dysprosium vanadium oxide (DyV$_{2}$O$_{6}$) (space group P-31m) by CHGNet 0.3.0 (machine-learned potential) (remark: without LO-TO splitting) -> top optical phonon 602 cm⁻¹
Si$_{2}$Sb$_{2}$Te$_{5}$Se (space group P1) by r2SCAN+D3(BJ) -> density 5.371 g/cm³, mean distance to the nearest neighbour 2.542 Å, lattice constant a 7.104 Å, lattice constant b 7.118 Å, lattice constant c 8.233 Å, mean distance from Te to its nearest neighbour 2.522 Å
Ag2PbSiS2Se2 (space group C2, No. 5) by DFT (LDA) -> hole mass (harmonic mean over directions) 0.540 m_e
potassium lead antimonide (KPbSb) (space group P6$_{3}$mc) by DFT (LDA) -> energy of formation -0.35 eV per atom
In$_{2}$PtAg intermetallic (space group P4/mmm) by DFT-PBEsol -> density 11.98 g/cm³, mean distance to the nearest neighbour 2.869 Å, lattice constant a 3.418 Å, lattice constant c 6.315 Å, mean distance from the In site to its 14 nearest neighbours 3.078 Å
calcium gold arsenide (CaAuAs) (space group P-6m2), uniaxial [1-100] strain of +4.5% by DFT-r2SCAN -> density of states within about 0.2 eV of the Fermi level 0.216 states/eV per atom, mean Fermi velocity 4.388 10⁵ m/s, energy relative to the unstrained cell 11.36 meV/atom, uniaxial stress, positive in tension 3.458 GPa
Zr6Sn2O (space group Fm-3m) by r2SCAN+rVV10 -> volume 19.9 Å³ per atom
actinium copper fluoride (AcCuF$_{6}$) (space group C2/m), at a pressure of 10 GPa by PBEsol+SOC -> net moment 0.00 μB per atom
KMgZnBO$_{3}$Cl$_{2}$ (space group R3) by SevenNet-l3i5+D3(BJ) (machine-learned potential) -> energy of formation -2.16 eV per atom
trinickel silicide (space group P6$_{3}$/mmc) by DFT-HSE06 -> density of states within about 0.2 eV of the Fermi level 0.327 states/eV per atom
V4WAl (space group P4/mmm) by PET-OMat-S (machine-learned potential) -> highest zone-centre vibration of the computed cell 342.2 cm⁻¹
La2P (space group I41/amd) by DFT-HSE06 -> energy of formation -1.11 eV per atom
Hf2ZrSnSe8 (space group P3m1), +3.6% shear strain between [11-20] and [0001] by PET-OMat-S+D3(BJ) (machine-learned potential) (remark: without LO-TO splitting) -> top optical phonon 263 cm⁻¹
CaFe$_{2}$Al$_{3}$ intermetallic (space group P4/mmm) by DFT (LDA) (remark: doubtful: it relaxed to a cell whose proportions differ from the given one's by over 8%) -> energy of formation -0.31 eV per atom
hafnium tantalum nickel silicide (HfTaNi$_{4}$Si$_{4}$) (space group Cmmm) by MS0 -> energy of formation -0.50 eV per atom
copper silicide (Cu$_{2}$Si) (space group Immm) by DFT-HSE06 -> density of states within about 0.2 eV of the Fermi level 0.219 states/eV per atom, mean Fermi velocity 9.764 10⁵ m/s
VIrGa intermetallic (space group I4mm) by MACE-MPA-0 (machine-learned potential) -> volume 14.0 Å³ per atom
calcium indium titanium oxide (CaIn$_{2}$TiO$_{6}$) (space group R3) by DFT-r2SCAN -> mean electron mass 0.46 electron masses
barium strontium palladium germanide (BaSrPd$_{2}$Ge$_{6}$) (space group Amm2) by DFT-PBEsol -> mean distance from Sr to its 17 nearest neighbours 3.422 Å
ordered Mg$_{0.2}$Cd$_{0.8}$Te (space group R3m), uniaxial [1-100] strain of +0.75% by DFT-HSE06 -> theoretical band gap 1.69 eV
LiScAuAl intermetallic (space group F-43m) by HSE12s -> volume 16.4 Å³ per atom
hafnium tantalum carbide (Hf$_{3}$TaC$_{4}$) (space group Cmmm) by SOGGA -> energy of formation -0.97 eV per atom
V$_{5}$Fe intermetallic (space group P4/mmm), in the unit cell of Ta$_{5}$Fe by DFT-PBEsol (remark: doubtful) -> lowest optical phonon at the zone centre (negative if imaginary) 72.29 cm⁻¹
hexagonal-diamond Ge (space group P63/mmc), -1% uniaxial strain along [1-100] by GFN1-xTB (tight binding) -> lowest optical phonon at the zone centre (negative if imaginary) 48.66 cm⁻¹